compound & case & functional & remark & E$_B$(Zr 3d5/2) − E$_B$(substrate Zr 3d5/2) [eV] & Zr 3d5/2 XPS shift due to initial-state effects, measured from the substrate's own peak [eV] & Zr 3d5/2 final-state shift vs. the substrate line [eV] \\
\hline
ZrO$_2$(-111) (monoclinic, clean surface) & surface Zr atom (bonded to 6 O, and to N of the adsorbate; 1.1 Å below the adsorbate-free surface's top heavy atom) beside intact adsorbed HNMe2, coverage = 0.75/nm2 & r²SCAN ΔSCF on r²SCAN+rVV10 geometries & its lab check passed, but had no case like this; less sure for a transition metal in a compound & 0.11 & 0.09 & 0.02 \\